## PtMoK4F12 [R-3m, no. 166]
DFT-PBE results
largest local magnetic moment (spin contribution): 1.060 Bohr magnetons

## VTi3O8 [Cm, no. 8]
DFT-PBE results
largest local magnetic moment (spin contribution): 0.893 Bohr magnetons